DFT results

Task: estimate the PBEsol (partly with r²SCAN force constants) + T-matrix and Boltzmann transport result for interstitial Cu in zinc-blende GaP (F-43m) (charge +1, no free-carrier scattering, 1e20 defects/cm³) (remark: the same calculation in r2SCAN missed its lab check on dopants that give free carriers; the defect's scattering is probably a little low).
Answer: defect contribution to the mean phonon scattering rate at 0.5 THz 0.016 ns⁻¹, defect contribution to the mean phonon scattering rate at 1 THz 0.58 ns⁻¹, defect contribution to the mean phonon scattering rate at 1.5 THz 19 ns⁻¹, defect contribution to the mean phonon scattering rate at 2 THz 130 ns⁻¹ and defect contribution to the mean phonon scattering rate at 3 THz 49 ns⁻¹

Q: What does PBEsol (partly with r²SCAN force constants) + T-matrix and Boltzmann transport give for interstitial Al in C (Fd-3m) (charge +2, 1 unpaired electron, no free-carrier scattering, 1e20 defects/cm³) (remark: the same calculation in r2SCAN missed its lab check on dopants that give free carriers; leaves out scattering by the defect's spin or reorientation; from a small supercell, whose images affect the defect strongly)?
A: The defect contribution to the mean phonon scattering rate at 4 THz is 1.2 ns⁻¹, the defect contribution to the mean phonon scattering rate at 6 THz is 9.1 ns⁻¹, the defect contribution to the mean phonon scattering rate at 8 THz is 95 ns⁻¹, the defect contribution to the mean phonon scattering rate at 12 THz is 230 ns⁻¹, the defect contribution to the mean phonon scattering rate at 16 THz is 190 ns⁻¹ and the defect contribution to the mean phonon scattering rate at 24 THz is 190 ns⁻¹.

Task: estimate the r²SCAN + T-matrix and Boltzmann transport result for P incorporated on the O sublattice in monoclinic Ga2O3 (three-coordinate oxygen site (two Ga_tet neighbors), defect charge -1, P relaxed off-center, electron–phonon scattering not included, 1 × 10²⁰ defects per cm³) (remark: this method missed its lab check on dopants that give free carriers; the defect's scattering is probably a little low; the longest shear waves are probably too slow).
Answer: defect contribution to the mean phonon scattering rate at 1 THz 1.5 ns⁻¹

Q: What does HSE06 (partly with r²SCAN force constants) + T-matrix and Boltzmann transport give for Ge on As's site in cubic BAs (F-43m) (charge -1, no free-carrier scattering, 1e20 defects/cm³) (remark: the same calculation in r2SCAN missed its lab check on dopants that give free carriers; the change in the bonds probably reaches beyond the atoms calculated)?
A: The defect contribution to the mean phonon scattering rate at 1.5 THz is 0.0036 ns⁻¹, the defect contribution to the mean phonon scattering rate at 2 THz is 0.011 ns⁻¹, the defect contribution to the mean phonon scattering rate at 3 THz is 0.067 ns⁻¹, the defect contribution to the mean phonon scattering rate at 4 THz is 0.71 ns⁻¹, the defect contribution to the mean phonon scattering rate at 6 THz is 4.6 ns⁻¹ and the defect contribution to the mean phonon scattering rate at 8 THz is 3.2 ns⁻¹.

Task: estimate the r²SCAN + T-matrix and Boltzmann transport result for a Fe interstitial defect in Ge-I (defect charge +1, spin moment 3 μB, concentration 1·10²⁰ cm⁻³, neglecting scattering by free electrons and holes) (remark: this method missed its lab check on dopants that give free carriers; leaves out scattering by the defect's spin or reorientation; rough, as its electronic state depends on the k-points; rough, as an atom is too loosely held to be harmonic).
Answer: defect contribution to the mean phonon scattering rate at 0.5 THz 0.080 ns⁻¹, defect contribution to the mean phonon scattering rate at 1 THz 96 ns⁻¹, defect contribution to the mean phonon scattering rate at 1.5 THz 53 ns⁻¹, defect contribution to the mean phonon scattering rate at 2 THz 38 ns⁻¹, defect contribution to the mean phonon scattering rate at 3 THz 49 ns⁻¹ and defect contribution to the mean phonon scattering rate at 4 THz 28 ns⁻¹

Q: What does r²SCAN + T-matrix and Boltzmann transport give for F on O's site in α-Al2O3 (R-3c) (charge -1, F relaxed off the site, like an interstitial beside a vacancy, no free-carrier scattering, 1e20 defects/cm³) (remark: this method missed its lab check on dopants that give free carriers; the defect's scattering is probably a little low)?
A: The defect contribution to the mean phonon scattering rate at 2 THz is 12 ns⁻¹, the defect contribution to the mean phonon scattering rate at 3 THz is 300 ns⁻¹, the defect contribution to the mean phonon scattering rate at 4 THz is 120 ns⁻¹, the defect contribution to the mean phonon scattering rate at 6 THz is 170 ns⁻¹, the defect contribution to the mean phonon scattering rate at 8 THz is 140 ns⁻¹ and the defect contribution to the mean phonon scattering rate at 12 THz is 170 ns⁻¹.

Q: What does r²SCAN + T-matrix and Boltzmann transport give for Sb on C's site in 4H-SiC (P63mc) (4H polytype, hexagonal (h) C site, neutral, 1 unpaired electron, 1e20 defects/cm³) (remark: this method missed its lab check; leaves out scattering by the defect's spin or reorientation)?
A: The defect contribution to the mean phonon scattering rate at 2 THz is 2.0 ns⁻¹, the defect contribution to the mean phonon scattering rate at 3 THz is 28 ns⁻¹, the defect contribution to the mean phonon scattering rate at 4 THz is 620 ns⁻¹, the defect contribution to the mean phonon scattering rate at 6 THz is 79 ns⁻¹, the defect contribution to the mean phonon scattering rate at 8 THz is 100 ns⁻¹ and the defect contribution to the mean phonon scattering rate at 12 THz is 110 ns⁻¹.

Q: What does HSE06 (partly with r²SCAN force constants) + T-matrix and Boltzmann transport give for Co incorporated on the Al sublattice in 2H-AlN (neutral defect with 4 unpaired electrons, concentration 1 × 10²⁰ cm⁻³) (remark: the same calculation in r2SCAN missed its lab check; leaves out scattering by the defect's spin or reorientation)?
A: The defect contribution to the mean phonon scattering rate at 2 THz is 0.40 ns⁻¹, the defect contribution to the mean phonon scattering rate at 3 THz is 3.2 ns⁻¹, the defect contribution to the mean phonon scattering rate at 4 THz is 30 ns⁻¹, the defect contribution to the mean phonon scattering rate at 6 THz is 130 ns⁻¹, the defect contribution to the mean phonon scattering rate at 8 THz is 73 ns⁻¹ and the defect contribution to the mean phonon scattering rate at 12 THz is 71 ns⁻¹.